PBEsol on HSE06 geometries run on hexagonal La2O3 (space group P-3m1), Ni on La's site, charge -1, spin 1, about C3v symmetry, nucleus: Ni with 4 O at 2.00 to 2.03 Å, part of the defect and with the most spin (remark: transition-metal guests' couplings missed their lab check; the orbital term is left out, and may be large) finished: axial ⁶¹Ni hyperfine coupling b (A∥ = a + 2b) = 1.07 MHz
r2SCAN on HSE06 geometries run on cubic carbon (space group Fd-3m), substitutional nickel (Ni_C), charge 0, spin 1, about C3v symmetry, nucleus: Ni with 4 C at 1.76 to 1.77 Å, part of the defect and with the most spin (remark: transition-metal guests' couplings missed their lab check; the orbital term is left out, and may be large) finished: axial ⁶¹Ni hyperfine coupling b (A∥ = a + 2b) = 38.2 MHz
DD-PBE0 on HSE06 geometries run on zinc-blende GeSi, nickel replacing silicon (Ni_Si), an ordered alloy, charge -2, spin 1, about C3v symmetry, nucleus: Ni with 4 Ge at 2.33 Å, part of the defect and with the most spin (remark: transition-metal guests' couplings missed their lab check; the orbital term is left out, and may be large) finished: axial ⁶¹Ni hyperfine coupling b (A∥ = a + 2b) = 12.4 MHz